Calculated properties

RuSn2 in I4/mcm, -2% biaxial strain in the (110) plane by PET-OMAD-S (machine-learned potential) (remark: without LO-TO splitting) => ω<sub>max</sub>(Γ) 250 cm-1
NaCdBi in F-43m by DFT-PBEsol (remark: doubtful; without LO-TO splitting) => ω<sub>max</sub>(Γ) 166 cm-1